Within PBE, the B_Si defect (site 7 of 8) in monoclinic SiGe (P21, #4) (site fraction 1/16) (remark: doubtful) is found to have a substitutional energy of 0.8 eV. In substituting for Ir in TiIrO4 (Cmmm) (1 in 4) was studied in PET-OMAD-S (machine-learned potential), where its substitutional energy equals -1.7 eV. Within LDA, the P_Se defect in rhombohedral Ga2TeSe (R3m, #160) (biaxially strained by -1.2% in the ordered crystal's own (0001) plane, 1 out of 7) (remark: doubtful: it includes the strain energy of another functional's geometry) is found to have a substitutional energy of 1.1 eV. The Si_Al defect in tetragonal AlCsO2 (I41/amd, #141) (1-in-8 doping, with -1% equibiaxial strain parallel to (001)) was studied in PET-OMat-S (machine-learned potential), where its substitutional energy equals 0.8 eV. The Sb_V defect in hexagonal VMoS4 (P-6m2, #187) (site fraction 1/4) was studied in rev-vdW-DF2, where its substitutional energy equals 4.5 eV. Within PBEsol, Si substituting for B in AlBSb2 (P-4m2) (1 in 8) is found to have a substitutional energy of -0.4 eV. The Sb_Mo defect in tetragonal MoSiC2 (P-4m2, #115) (site fraction 1/8) was studied in PBEsol (remark: doubtful: it includes the strain energy of another functional's geometry), where its substitutional energy equals 0.9 eV. Within r2SCAN, the Sb_As defect (next to 3 As, 2 Hf and 3 Mo) in monoclinic MoHfAs4 (Cm, #8) (site fraction 1/24) is found to have a substitutional energy of 0.5 eV. Within PBEsol, the Cl_S defect (next to 2 Nb and 1 Ti) in orthorhombic NbTiS4 (Cmmm, #65) (site fraction 1/16) is found to have a substitutional energy of -0.8 eV. Br substituting for S in beta-NaS (P63/mmc) (1 in 16) was studied in PBE, where its substitutional energy equals -0.5 eV. Within r2SCAN, the Zn_In defect (site 1 of 3) in rhombohedral In7PAs6 (R3, #146) (site fraction 1/14) is found to have a substitutional energy of 0.8 eV. The Sc_Zr defect in trigonal ZrHfN2 (P-3m1, #164) (site fraction 1/8) was studied in PBEsol (remark: doubtful: it includes the strain energy of another functional's geometry), where its substitutional energy equals -0.2 eV. The Ge_Ga defect in hexagonal AlGaIn2O6 (P-6m2, #187) (site fraction 1/4) was studied in MACE-MPA-0+D3(BJ) (machine-learned potential), where its substitutional energy equals 1.2 eV. The S_Se defect (site 1 of 3) in trigonal Hf2Se3Te (P3m1, #156) (site fraction 1/12) was studied in rev-vdW-DF2, where its substitutional energy equals -0.5 eV. Zn substituting for Ge (site 4 of 4) in W5Ge4Si6 (P1) (1 in 8) was studied in PBEsol, where its substitutional energy equals 0.4 eV. Within SCAN, Te substituting for As (8-fold site) in RbZn4As3 (P4/mmm) (1 in 12) (remark: doubtful: it includes the strain energy of another functional's geometry) is found to have a substitutional energy of 0.6 eV.